[optB88-vdW//rev-vdW-DF2] the reaction IrI2* → IrI* + I* on Si-terminated IrSi(011) (axes b < a < c) (remark: the same calculation in rev-vdW-DF2 missed its lab check): reaction barrier measured from the adsorbed reactant = 0.24 eV
[HSE06 ΔSCF] HfO₂-covered GaAs(110), As atom (bonded to 1 H at 1.51 Å and 3 Ga at 2.44 to 2.52 Å; 1.3 Å into the GaAs from the interface) in a stack (remark: atoms' shifts narrowly missed their lab check; one small model of the interface): As 3d BE shift (reference: mean peak position inside the GaAs) = 0.64 eV
[RPBE//r²SCAN+rVV10] clean (101̄0) surface of GaN following HCl adsorption to a coverage of 2.0 molecules/nm², surface unit cell of 0.99 nm²: vacuum level offset between the modified and unmodified surfaces (modified minus unmodified), referenced to the bulk-like region of the slab = 0.83 eV
[r²SCAN+rVV10] bare Ru(0001), Hf(NO3)4 adsorbed on a full inhibitor layer of (dimethylamino)trimethylsilane (bound by SiMe3(NMe2) → SiC5H14N* + ½ H2; 1.9 per nm²), less one molecule per cell,, 1.57 nm² cell: shortest O–Ru distance between the molecule and the surface (O in the molecule, Ru in the surface) = 2.15 Å, shortest N–Ru distance between the molecule and the surface (N in the molecule, Ru in the surface) = 2.10 Å, h(Hf) of the precursor above the uppermost heavy atom of the unperturbed layer = -0.2 Å, net QTAIM (Bader) charge of the adsorbed species = -1.34 e